an isolated pair of neutral S and Sb atoms (lowest electronic state found, spin-unrestricted) was studied in scalar-relativistic Hartree-Fock (remark: unlike r2SCAN's), where its net number of unpaired spins at a separation of 0.4 Å equals 3.

Within scalar-relativistic Hartree-Fock, the isolated neutral N–Au diatomic system (lowest electronic state found, spin-unrestricted) (remark: unlike r2SCAN's) is found to have a net number of unpaired spins at a separation of 0.4 Å of 2.

the isolated neutral F–V diatomic system (lowest electronic state found, spin-unrestricted) was studied in scalar-relativistic r2SCAN, where its net number of unpaired spins at a separation of 0.125 Å equals 2, its net number of unpaired spins at a separation of 0.15 Å equals 2, its net number of unpaired spins at a separation of 0.2 Å equals 0.00, its net number of unpaired spins at a separation of 0.25 Å equals 0.00, its net number of unpaired spins at a separation of 0.3 Å equals 0.00 and its net number of unpaired spins at a separation of 0.35 Å equals 0.00.

Within scalar-relativistic r2SCAN, the isolated neutral Cd–Cs diatomic system (lowest electronic state found, spin-unrestricted) is found to have a net number of unpaired spins at a separation of 0.9 Å of 1, a net number of unpaired spins at a separation of 1 Å of 1, a net number of unpaired spins at a separation of 1.1 Å of 1, a net number of unpaired spins at a separation of 1.2 Å of 1, a net number of unpaired spins at a separation of 1.3 Å of 1 and a net number of unpaired spins at a separation of 1.4 Å of 1.

Within scalar-relativistic r2SCAN, an isolated pair of neutral H and Zn atoms (lowest electronic state found, spin-unrestricted) is found to have a net number of unpaired spins at a separation of 0.05 Å of 1, a net number of unpaired spins at a separation of 0.07 Å of 1, a net number of unpaired spins at a separation of 0.1 Å of 1, a net number of unpaired spins at a separation of 0.125 Å of 1, a net number of unpaired spins at a separation of 0.15 Å of 1 and a net number of unpaired spins at a separation of 0.2 Å of 1.

Within scalar-relativistic LDA, the isolated neutral Cr–Ag diatomic system (lowest electronic state found, spin-unrestricted) (remark: unlike r2SCAN's) is found to have a net number of unpaired spins at a separation of 1.1 Å of 1, a net number of unpaired spins at a separation of 1.2 Å of 1 and a net number of unpaired spins at a separation of 1.3 Å of 3.

Within scalar-relativistic LDA, the isolated neutral C–Ni diatomic system (lowest electronic state found, spin-unrestricted) (remark: unlike r2SCAN's) is found to have a net number of unpaired spins at a separation of 0.7 Å of 0.00, a net number of unpaired spins at a separation of 0.8 Å of 0.00, a net number of unpaired spins at a separation of 0.9 Å of 0.00, a net number of unpaired spins at a separation of 1 Å of 0.00 and a net number of unpaired spins at a separation of 1.1 Å of 0.00.

the isolated neutral Na–Hg diatomic system (lowest electronic state found, spin-unrestricted) was studied in scalar-relativistic r2SCAN, where its net number of unpaired spins at a separation of 0.25 Å equals 3, its net number of unpaired spins at a separation of 0.3 Å equals 3, its net number of unpaired spins at a separation of 0.35 Å equals 3, its net number of unpaired spins at a separation of 0.4 Å equals 3, its net number of unpaired spins at a separation of 0.45 Å equals 3 and its net number of unpaired spins at a separation of 0.5 Å equals 3.

the isolated neutral I–Lu diatomic system (lowest electronic state found, spin-unrestricted) was studied in scalar-relativistic r2SCAN, where its net number of unpaired spins at a separation of 1 Å equals 2, its net number of unpaired spins at a separation of 1.1 Å equals 2, its net number of unpaired spins at a separation of 1.5 Å equals 2, its net number of unpaired spins at a separation of 1.6 Å equals 2, its net number of unpaired spins at a separation of 1.8 Å equals 0.00 and its net number of unpaired spins at a separation of 2 Å equals 0.00.

the isolated neutral Sc–Ni diatomic system (lowest electronic state found, spin-unrestricted) was studied in scalar-relativistic r2SCAN, where its net number of unpaired spins at a separation of 0.5 Å equals 3, its net number of unpaired spins at a separation of 0.6 Å equals 1, its net number of unpaired spins at a separation of 0.7 Å equals 1, its net number of unpaired spins at a separation of 0.8 Å equals 1, its net number of unpaired spins at a separation of 0.9 Å equals 1 and its net number of unpaired spins at a separation of 1 Å equals 1.

an isolated pair of neutral Co and Tc atoms (lowest electronic state found, spin-unrestricted) was studied in scalar-relativistic PBE0 (remark: unlike r2SCAN's), where its net number of unpaired spins at a separation of 1.5 Å equals 0.00 and its net number of unpaired spins at a separation of 1.8 Å equals 6.

an isolated pair of neutral F and Pt atoms (lowest electronic state found, spin-unrestricted) was studied in scalar-relativistic r2SCAN, where its net number of unpaired spins at a separation of 0.25 Å equals 1, its net number of unpaired spins at a separation of 0.3 Å equals 1, its net number of unpaired spins at a separation of 0.35 Å equals 1, its net number of unpaired spins at a separation of 0.4 Å equals 1, its net number of unpaired spins at a separation of 0.45 Å equals 1 and its net number of unpaired spins at a separation of 0.5 Å equals 1.

the isolated neutral Cl–Tl diatomic system (lowest electronic state found, spin-unrestricted) was studied in scalar-relativistic r2SCAN, where its net number of unpaired spins at a separation of 2.2 Å equals 0.00.

an isolated pair of neutral V and Hg atoms (lowest electronic state found, spin-unrestricted) was studied in scalar-relativistic CCSD(T) (remark: unlike r2SCAN's), where its net number of unpaired spins at a separation of 1.1 Å equals 5.

the isolated neutral He–Ne diatomic system (lowest electronic state found, spin-unrestricted) was studied in scalar-relativistic r2SCAN, where its net number of unpaired spins at a separation of 1.2 Å equals 0.00, its net number of unpaired spins at a separation of 1.3 Å equals 0.00, its net number of unpaired spins at a separation of 1.4 Å equals 0.00, its net number of unpaired spins at a separation of 1.5 Å equals 0.00, its net number of unpaired spins at a separation of 1.6 Å equals 0.00 and its net number of unpaired spins at a separation of 1.8 Å equals 0.00.

the isolated neutral Br–Y diatomic system (lowest electronic state found, spin-unrestricted) was studied in scalar-relativistic Hartree-Fock (remark: unlike r2SCAN's), where its net number of unpaired spins at a separation of 1.1 Å equals 4 and its net number of unpaired spins at a separation of 1.4 Å equals 0.00.